Task: estimate the r2SCAN on HSE06 geometries result for Cu on Si's site in 3C-SiC (F-43m) (3C polytype, charge -2, spin 1/2, about C1 symmetry, nucleus: Si with 4 C at 1.83 to 1.91 Å, 3.05 Å from the atom with the most spin) (remark: the isotropic part lacks core polarization).
Answer: Fermi-contact hyperfine coupling a for silicon-29 8.35 MHz and b(²⁹Si) (A∥ = a + 2b) -0.60 MHz

Q: What does HSE give for interstitial Co (Coᵢ) in diamond cubic elemental silicon (charge 0, spin 1/2, about D3d symmetry, nucleus: Si with 4 Si at 2.36 Å, 5.9 Å from the atom with the most spin, mean of 12 alike) (remark: not HSE06's ground state; the isotropic part lacks core polarization)?
A: The Fermi-contact hyperfine coupling a for silicon-29 is 4.92 MHz and the b(²⁹Si) (A∥ = a + 2b) is 0.17 MHz.

Q: What does DD-PBE0 on HSE06 geometries give for a Si–Hf defect pair (Si(N)–Hf(Si)) in beta-trisilicon tetranitride (charge 0, spin 1/2, on the N site with 3 Si at a mean 1.74 Å, about C1 symmetry, nucleus: Si with 3 N at 1.74 to 1.76 Å and 1 Si at 2.35 Å, 2.35 Å from the atom with the most spin) (remark: the isotropic part lacks core polarization)?
A: The Fermi-contact hyperfine coupling a for silicon-29 is 17.4 MHz and the b(²⁹Si) (A∥ = a + 2b) is 1.46 MHz.